Computed values

Bi2MgTe4 in R-3m | r²SCAN+rVV10 | mass that the first step gives off as Te 20.1 %